Calculated properties

With r²SCAN+rVV10, we obtain for Cu2GeSb2S6 (10-1) (Cm, No. 8) (remark: perhaps lowered by a distortion) a surface energy of 0.4 J/m2.